| Compound | Symmetry | Functional | Result |
|---|---|---|---|
| RhGeAs | Pmn21 | r2SCAN | volume 17 Å³ per atom |
| PbPd10Mn9 | P4/mmm | r2SCAN | volume 15 Å³ per atom |
| BeCoAs | Pnma | r2SCAN | energy of formation 0.0 eV per atom |
| GaPd3 | I4/mcm | PBE | bulk modulus 153 GPa |